At the DFT-r2SCAN level, KLiSe (P4/nmm) shows an enthalpy of formation of -1.4 eV atom⁻¹. At the DFT-r2SCAN level, LaRhSi (P213, no. 198) shows an enthalpy of formation of -1.1 eV atom⁻¹. At the r2SCAN+rVV10 level, YCuSe2 (P3m1, no. 156) shows an enthalpy of formation of -1.4 eV atom⁻¹. At the DFT-r2SCAN level, LaRh2Ge2 (I4/mmm, no. 139) shows an enthalpy of formation of -1.0 eV atom⁻¹. At the DFT-r2SCAN level, Ti2MoSn (Cmcm, no. 63) shows an enthalpy of formation of -0.4 eV atom⁻¹. According to r2SCAN+rVV10, LiLaSiS4 (I-4, no. 82) has an enthalpy of formation of -1.6 eV atom⁻¹. At the DFT-r2SCAN level, Ta2O5 (tantalum pentoxide) (Cmmm, no. 65) shows an enthalpy of formation of -3.1 eV atom⁻¹. Experimentally, Ta2O5 (phase not stated) has a formation enthalpy of -2090 kJ/mol, or -3.09 eV/atom (298 K). At the DFT-r2SCAN level, PtCu (P-6m2, no. 187) shows an enthalpy of formation of -0.2 eV atom⁻¹. According to DFT-PBE, ThBC (Cmcm) has an enthalpy of formation of -0.4 eV atom⁻¹. According to DFT-r2SCAN, Cs2Ba2SnTe (P21/m, no. 11) has an enthalpy of formation of -1.0 eV atom⁻¹. According to DFT-r2SCAN, Pd3Sb (Cmcm, no. 63) (nonmagnetic calculation) has an enthalpy of formation of -0.4 eV atom⁻¹. At the r2SCAN+rVV10 level, KLu2F7 (Cmmm) shows an enthalpy of formation of -4.2 eV atom⁻¹. At the DFT-PBEsol level, Pd2Cu3Hg4In (P4/mmm, no. 123) shows an enthalpy of formation of -0.1 eV atom⁻¹. At the DFT-r2SCAN level, Ba2HfTiO6 (Amm2, no. 38) shows an enthalpy of formation of -3.5 eV atom⁻¹. At the r2SCAN+D4 level, (H3O)GeCl3 (R3, no. 146) shows an enthalpy of formation of -0.9 eV atom⁻¹. According to DFT-r2SCAN, BaBe2Cl6 (C2, no. 5) has an enthalpy of formation of -2.1 eV atom⁻¹. At the r2SCAN+rVV10 level, Lu2NiSn6 (Cmmm, no. 65) shows an enthalpy of formation of -0.4 eV atom⁻¹. According to r2SCAN+rVV10, Na2O2 (sodium peroxide) (P63/mmc, no. 194) has an enthalpy of formation of -1.2 eV atom⁻¹. Experimentally, Na2O2 (P-62m) has a formation enthalpy of -122.9 kcal/mol (298 K). At the DFT-r2SCAN level, V2Ni3P3 (Amm2, no. 38) shows an enthalpy of formation of -0.8 eV atom⁻¹. According to r2SCAN+rVV10, LiSmSe2 (R-3m, no. 166) has an enthalpy of formation of -1.9 eV atom⁻¹. According to r2SCAN+rVV10, NiB (Cmcm) has an enthalpy of formation of -0.3 eV atom⁻¹. As measured, NiB (Cmcm) has a formation enthalpy of -46.4 kJ/mol, or -0.24 eV/atom (orthorhombic, 298 K). At the DFT-r2SCAN level, Pb2MgMoO6 (R3, no. 146) shows an enthalpy of formation of -2.0 eV atom⁻¹. At the r2SCAN+rVV10 level, LiAgTe (Pnma) shows an enthalpy of formation of -0.6 eV atom⁻¹. At the DFT-HSE06 level, PtO2 (platinum dioxide) (P-3m1, no. 164) shows an enthalpy of formation of -0.4 eV atom⁻¹. In experiments on PtO2 (phase not stated), the formation enthalpy is -134 kJ/mol (298 K). According to r2SCAN+rVV10, Na2HfO3 (C2/m) has an enthalpy of formation of -2.9 eV atom⁻¹. According to DFT-PBEsol, RbLi6Te (P4/mmm, no. 123) has an enthalpy of formation of -0.2 eV atom⁻¹. According to r2SCAN+rVV10, Rb4BaSrAg2 (P3m1) has an enthalpy of formation of -0.1 eV atom⁻¹. At the DFT-r2SCAN level, K2Li7Au (Amm2, no. 38) shows an enthalpy of formation of -0.1 eV atom⁻¹. According to DFT-r2SCAN, Heusler Ni2FeAl has an enthalpy of formation of -0.3 eV atom⁻¹. According to r2SCAN+rVV10, ZnHfN2 (R-3m, no. 166) has an enthalpy of formation of -1.1 eV atom⁻¹. According to DFT-r2SCAN, MgAu2 (Cmcm) has an enthalpy of formation of -0.5 eV atom⁻¹. According to DFT-r2SCAN, NaRhGeO4 (Pnma, no. 62) has an enthalpy of formation of -1.6 eV atom⁻¹.